DFT results

Calculations on the AuCoO₂(112̄0) surface (R3̄m, No. 166) (4.3 Å film) with r²SCAN yield a net magnetic moment of 0.63 μB per atom.
With r²SCAN, we obtain for the Ag₄AuIn(100) surface (C2/m, No. 12) (4.3 Å film) a surface energy of 0.99 J/m².
With PBEsol, we obtain for the (10-10) surface of ZrPtSi (P63mc) (3.6 Å film) a density of states within about 0.2 eV of the Fermi level of 1.177 states/eV per atom.
With LDA, we obtain for HfCo2Ga (Fm-3m) a density of states within about 0.4 eV of the Fermi level of 0.676 states/eV per atom, a spin polarisation near the Fermi level of 15.20 % and a largest spin moment on one atom of 0.422 μB.
With PBEsol, we obtain for Cu₃In (I4/mmm, No. 139) a density of states within about 0.4 eV of the Fermi level of 0.279 states/eV per atom.
With PBEsol, we obtain for substitutional Bi on the Ge site (BiGe) in BeGeNa₂Se₄ (I4̄, No. 82) (1 in 4) a substitution energy of 1.33 eV.
With PET-OMat-S (machine-learned potential), we obtain for the Al₃As₃InSb(112̄0) surface (P3m1, No. 156) (10.4 Å film) a surface energy of 0.46 J/m².
Calculations on O₁₀SnTi₂Zn₂Zr (Cm, No. 8) with OFR2 (remark: doubtful: it includes the strain energy of another functional's geometry) yield an energy of mixing from Zn2ZrTi3O10 and Zn2ZrSn3O10 in the Cm structure of 20.39 meV/atom.
With PBEsol, we obtain for the Ag₂GaSr₂(010) surface (C2/c, No. 15) (12.1 Å film) a density of states within about 0.2 eV of the Fermi level of 0.695 states/eV per atom.
With SG4, we obtain for a neutral vacancy on the Cu sublattice (VCu) (4-fold site) in Cu₃O₂Se₂Sr₂ (I4/mmm, No. 139) (36-atom cell, from the pure elements) (remark: doubtful: it includes the strain energy of another functional's geometry) a formation energy of 0.64 eV.
With vdW-DF2, we obtain for a neutral Mo-on-Ta antisite (MoTa) (site 1 of 2) in Mo₅Ta₃ (Cmmm, No. 65) (32-atom cell, Mo-rich) (remark: doubtful: it includes the strain energy of another functional's geometry) a formation energy of -0.13 eV.
With PBEsol+DMFT, we obtain for Ti4CrAlC2 (P-6m2) a largest lasting moment of a d shell in the paramagnet of 3.745 μB and a largest instantaneous moment of a d shell of 3.961 μB.
Calculations on substitutional Pd on the W site (PdW) in hP12-tungsten diboride (P6₃/mmc, No. 194) (25% Pd) with PBEsol+DMFT yield a largest lasting moment of a d shell in the paramagnet of 0.012 μB and a largest instantaneous moment of a d shell of 0.860 μB.
With MS2, we obtain for the neutral H self-interstitial (Hᵢ) in H₆KRhSr (F4̄3m, No. 216) (36-atom cell, from the pure elements) (remark: doubtful: it includes the strain energy of another functional's geometry) a formation energy of 1.53 eV.
Calculations on F₈PdPt (Imm2, No. 44) with BLYP yield a volume of 13.4 Å³ per atom.
With r2SCAN+SOC, we obtain for the Al₃Ga₂Zr(001) surface (C2/c, No. 15) (11.7 Å film) a density of states within about 0.2 eV of the Fermi level of 0.308 states/eV per atom.
Calculations on the FeGaGe(010) surface (Fddd, No. 70) (6.4 Å film) with PBEsol yield a work function of 4.34 eV.
Calculations on Ag₂Pt₅Rh₂ (Imm2, No. 44) with r²SCAN yield a mean distance from Ag to its 12 nearest neighbours of 2.801 Å.
With HSE06, we obtain for a 2D form of F₈MgO₂V₂ a calculated widest gap near the Fermi level of 5.452 eV and a calculated gap between filled and empty levels of 5.452 eV.
Calculations on Br₄Cd₂I₄PbSn (P1̄, No. 2) with r2SCAN+rVV10+SOC yield a mean electron effective mass of 0.62 electron masses.
With PET-OMat-S (machine-learned potential), we obtain for BaCuZn₂ (R3m, No. 160) a volume of 24.1 Å³ per atom.
Calculations on the CaCu₂GeS₄(100) surface (I4̄2m, No. 121) (14.5 Å film) with HSE06 yield a calculated smallest direct gap of 2.375 eV.
With HSE06, we obtain for iron hemiboride (Fe₂B) (I4/mcm, No. 140) a calculated band gap of 0.00 eV. As measured, Fe2B (I4/mcm) has a band gap of 0 eV (a metal, no gap).
With SCAN+rVV10, we obtain for the Au₃Cu₂Ge(110) surface (P4/mmm, No. 123) (8.8 Å film) (remark: doubtful) a density of states within about 0.2 eV of the Fermi level of 0.264 states/eV per atom.